First-principles data

At the HSE06 on r²SCAN geometries level, an In atom (neighbours O at 2.15, 2.15, 2.20, 2.21, 2.28 and 2.32 Å; nearest metal Zn at 3.11 Å; 3.64 Å from the defect) at interstitial H (charge 0; as H on metal; nearest metals Zn at 1.7 Å, In at 2.1 Å, Zn at 2.4 Å, Zn at 2.9 Å and In at 3.0 Å) in amorphous ternary oxide containing indium and zinc in a mole ratio of 1 to 1 (remark: a learned potential made the glass; the structure isn't a minimum in HSE06; this method's Ga and In couplings were 30 to 70% too small in two measured radicals; the isotropic part lacks core polarization; this form is never the stable one in HSE06) shows a ¹¹⁵In isotropic hyperfine coupling constant of -30.0 MHz, a weakest principal hyperfine coupling to the indium-115 nucleus of -29.5 MHz, a second-strongest principal hyperfine coupling to the indium-115 nucleus of -30.0 MHz and a principal value of A(¹¹⁵In) with the largest magnitude of -30.4 MHz.

At the transition-state theory on optB88-vdW//r²SCAN+rVV10 level, the reaction MoF6 → MoF5* + F* at a full inhibitor layer of acetic acid (bound by AcOH → C2H3O2* + ½ H2; 7.4 per nm²), less one molecule per cell, on clean (110) facet of W (cell footprint 1.48 nm², gas pressure set to 10 Pa) (remark: not checked against measurements; a product has no bond to the surface, and might desorb; each molecule is taken to wait as the bound ion; the adsorbed precursor is ionized, so this holds only at about one per cell; the product can fall back, so it assumes a further step that takes 1 s; with estimated vibrations) shows a log10 of the net rate per site in s⁻¹ at 250 °C, ignoring competing reactions of -0.6, a log10 of the net rate per site in s⁻¹ at 400 °C, ignoring competing reactions of 0.6 and a log10 of the net rate per site in s⁻¹ at 550 °C, ignoring competing reactions of -0.7.

According to DD-r²SCAN, Nb replacing Hf (NbHf) in monoclinic hafnium oxide (μ_tot(q = +1) = 0 μB, μ_tot(q = 0) = 1 μB) (remark: such values missed their lab check) has a vertical emission energy for radiative capture of an electron by the defect in charge state +1 of 1.49 eV and a vertical absorption energy for exciting an electron from the defect at charge 0 to the conduction band of 3.42 eV.

According to HSE06 (partly with r²SCAN force constants) + T-matrix and Boltzmann transport, P replacing O (PO) in sapphire (alumina) (-1 charge state, 1 × 10²⁰ defects per cm³, excluding scattering by free carriers, isotropic average) (remark: the same calculation in r2SCAN missed its lab check on dopants that give free carriers; the defect's scattering is probably a little low) has a lattice thermal conductivity at room temperature with a boundary scattering length of 20 nm of 10.0 W/(m·K), a lattice thermal conductivity at room temperature with a boundary scattering length of 100 nm of 15.5 W/(m·K) and a lattice thermal conductivity at room temperature with a boundary scattering length of 1000 nm of 22.8 W/(m·K).

According to PBEsol (partly with r²SCAN force constants) + T-matrix and Boltzmann transport, Hf replacing Si (HfSi) in 4H-silicon carbide in P63mc (1×10²⁰ cm⁻³ neutral defects on silicon k sites in 4H, averaged over crystal directions) (remark: the same calculation in r2SCAN missed its lab check; from a small supercell, whose images affect the defect strongly) has a lattice thermal conductivity at room temperature with a boundary scattering length of 20 nm of 25.2 W/(m·K), a lattice thermal conductivity at room temperature with a boundary scattering length of 100 nm of 52.6 W/(m·K) and a lattice thermal conductivity at room temperature with a boundary scattering length of 1000 nm of 78.5 W/(m·K).

At the HSE06-D3(BJ)//r²SCAN+rVV10 level, the reaction Cl* + H* → HCl(g) (recombinative desorption) at neighbouring atoms of two dimers in one row (Ge-Cl and Ge-H) on otherwise clean pseudomorphic Si0.5Ge0.5(001)-2×1 on Si (−2.0% in-plane strain) (cell cross-section 2.36 nm² parallel to the surface) (remark: r2SCAN+rVV10 missed its lab check on barriers; one random arrangement of the alloy; the saddle may be that of another motion) shows an Ea of 1.32 eV, a reverse barrier from the adsorbed products of 0.12 eV and an energetic span of the reaction path, desorption included (largest rise from any state to a later one) of 1.67 eV.

According to r²SCAN-D4/SMD//B3LYP-D4, Si-Si scission by HCl(aq) (Si model cluster: SiH2(SiH3)-SiH3) (3 more waters included explicitly, 1 mol dm⁻³ etchant with its components already associated, proceeds directly with no adduct) (remark: this method missed its lab check) has a Δ‡G at 25 °C (greatest increase from the reactants or any preceding local minimum) of 133.0 kJ mol⁻¹ and a log10 of the per-bond transition state theory rate in s⁻¹ at 25 °C with 1 M preformed etchant complex of -10.5.

At the HSE06 on r²SCAN+rVV10 geometries level, the antipolar Pbca polymorph of HfO2 co-substituted with gadolinium (6.25% of metal sites) and scandium (6.25% of metal sites) and compensated by oxygen vacancies (3.12% of oxygen sites) (fully relaxed, single Hf28Gd2Sc2O62 SQS) (remark: not checked against measurements) shows a relative energy (polar Pca2_1 phase = 0) of -5.6 meV per formula unit.